Calculated properties

low-density non-crystalline InGaZnO$_4$ (mass density 5.53 g/cm³), O atom (bonded to 1 In and 3 Zn; 3.70 Å from the defect) at an O vacancy holding one H (charge -1; as H on metal; the missing O was bonded to 2 In and 1 Ga; nearest metals In at 1.9 Å, Ga at 1.9 Å, In at 2.1 Å, Zn at 3.9 Å and Zn at 3.9 Å) by r2SCAN (remark: not checked against measurements; a learned potential made the glass; metals trap two of the electrons, and in HSE06 such forms are almost never as stable as charge +1; without the cell's charged background, about 0.2 eV higher per unit of positive charge; with the core hole its sign may differ) => O 1s BE shift (initial state only) vs. mean O BE of the defect-free film 0.05 eV, initial-state chemical shift of the O 1s XPS binding energy from the same atom's defect-free value -0.03 eV